crystal & symmetry & case & functional & As-O bond length (3 nearest O atoms) [angstrom] & As–O bond-stretching force constant (3 nearest O neighbours) [eV/Å²] & As–O distance (4th to 6th nearest O atoms) [angstrom] & As–O stretching force constant for the 4th to 6th nearest O atoms [eV/Å²] \\
\hline
corundum (aluminum oxide) & - & As-on-Al substitution, neutral & HSE06 hybrid DFT & 2.01 & 3.1 & 2.13 & 1.1 \\
corundum-type gallium(III) oxide & - & As-on-Ga substitution, charge +2 & r2SCAN meta-GGA & 1.81 & 10.1 & 1.91 & 3.5 \\
ZnInGaO4 & R3m & As on In's site, ordered model, charge +2 & r2SCAN meta-GGA & 1.89 & 4.3 & 1.90 & 3.5 \\